Crystal	Space group	Case	Method	Remark	E_surf [J m⁻²]
Sc₄InN₅	C2/m, no. 12	(100) slab, film 13.8 angstroms in thickness	PBE	doubtful: it includes the strain energy of another functional's geometry	3.28